tetragonal CoNi3 (P4/mmm, No. 123) was studied in optPBE-vdW (remark: doubtful: it includes the strain energy of another functional's geometry), where its formation energy equals 0.01 eV per atom.
Ir substituting for Pt in CaYPt2 (Fm-3m) (1 in 16) was studied in LDA (remark: doubtful: it includes the strain energy of another functional's geometry), where its substitution energy equals 1.13 eV.
Na_Ca in tetragonal SrCaSi4 (I-4m2, No. 119) (1 out of 5) was studied in PET-OMat-S (machine-learned potential), where its substitution energy equals 1.48 eV.
Te substituting for Sb in Sr4PSbI2 (P2/m) (1 in 4) was studied in HSE06, where its calculated max. energy gap near E_F equals 1.665 eV and its calculated energy gap between occupied and unoccupied states equals 0.000 eV.
Within r²SCAN+SOC, the (100) face of tetragonal Nb2Rh (I4/mcm, No. 140) (9.3 Å thick) is found to have a DOS within ~0.2 eV of E_F of 1.089 states/eV per atom.
rhombohedral V5Al2C3 (R-3m, No. 166) was studied in r2SCAN, where its DOS within ~0.4 eV of E_F equals 0.489 states/eV per atom.
Pt substituting for Rh in Li3RhH4 (Cmcm) (1 in 8) was studied in LDA (remark: doubtful: it includes the strain energy of another functional's geometry), where its substitution energy equals -0.28 eV.
cubic VMnAl2 (F-43m, No. 216) was studied in r²SCAN+SOC, where its hole eff. mass (directional harmonic avg.) equals 0.488 m_e.